Computed values

an antiparallel bilayer of SnS2 sliding from AbC AcB to AbC BaC stacking, under a vertical pressure of 8 GPa, sites lettered from the bottom, anions in capitals
functional: DFT (LDA)
remark: not checked against measurements
2D elastic stiffness constant C$_{11}$ of the monolayer: 77.5 N/m
2D elastic stiffness constant C$_{12}$ of the monolayer: 18.6 N/m

amorphous InGaZnO$_4$, Zn atom (bonded to 4 O; 4.00 Å from the defect) at interstitial H (charge +1; as a hydroxyl; nearest metals Ga at 2.4 Å, In at 2.5 Å, In at 2.7 Å, In at 2.9 Å and In at 3.0 Å)
functional: DFT (r2SCAN)
remark: not checked against measurements; a learned potential made the glass; without the cell's charged background, about 0.2 eV higher per unit of positive charge; with the core hole its sign may differ
initial-state Zn 1s binding energy relative to the average for zinc in the defect-free film: 0.15 eV
initial-state Zn 1s core-level binding energy shift relative to the same atom in the defect-free structure: 0.23 eV

amorphous In-Zn oxide (In:Zn = 1:1), O atom (bonded to 2 In and 2 Zn at 1.99 to 2.42 Å), defect-free, quenched sample 2
functional: LAK on r²SCAN geometries
remark: such values missed their lab check; a learned potential made the glass
C_Q(¹⁷O): 2.57 MHz

amorphous SiO$_2$ with 4.1 OH/nm², (2,4-dimethylpentadienyl)(ethylcyclopentadienyl)ruthenium adsorbed, 1.45 nm² cell, gas at 10 Pa
functional: transition-state theory on optB88-vdW//r²SCAN+rVV10
remark: not checked against measurements; one patch of a glass that a learned potential made; the slab has a lower form
log10 of the equilibrium fractional coverage by the intact molecule at 250 °C, ignoring reactions: -1.5